Task: estimate the PBEsol result for ZrTiVN₃ (No. 156).
Answer: lattice parameter along the a axis 3.037 Å, lattice parameter c 7.377 Å, density 6.538 g/cm³, average nearest-neighbour interatomic distance 2.117 Å, shortest bond length from Ti to its first coordination sphere 2.100 Å and maximum first-shell bond length around titanium 2.129 Å